Computed values

| formula | symmetry | case | functional | remark | result |
|---|---|---|---|---|---|
| BiSbTe3 | - | sheet, under an in-plane biaxial strain of +2% | HSE06@PBE | - | computed band gap 1.0 eV |
| ordered Sn0.125Si0.875 | #156 | - | DFT (r2SCAN) | - | length of lattice vector a 3.923 Å; cell parameter along the c axis 13.04 Å; calculated density 3.014 g/cm3; mean nearest-neighbour (NN) spacing 2.386 Å; minimum first-shell distance around Si 2.350 Å; longest center-to-vertex distance in the Si coordination polyhedron 2.596 Å |
| Ga3PAs2 | Cmc21 | on the lattice of Al3PAs2 | mBJ | - | electron effective mass m* 0.19 m_0 |
| Ba3PbO | #221 | cell parameters taken from Sr3PbO | PBE+D3(BJ) | - | Poisson's ratio from the Hill-averaged bulk and shear moduli 0.277; vL (polycrystal) 4.228 km/s; polycrystalline transverse sound velocity 2.348 km/s; Debye temperature from elastic constants 256.9 K |
| KV2InF10 | #51 | - | PBE+U | - | average volume per atom 14 Å³ per atom |
| GeBi2Se2Te2 | - | sheet | DFT (PBE) | doubtful | electron affinity χ 5.6 eV |
| ordered In0.5Ga0.5As | #59 | - | PET-OMat-S (machine-learned potential) | doubtful: it relaxed to a cell whose proportions differ from the given one's by over 8% | average volume per atom 26 Å³ per atom |
| fluorite-type SiO2 | Fm-3m | - | BKS (force field) | - | relative energy vs. the C2/c polymorph 759.2 meV atom⁻¹ |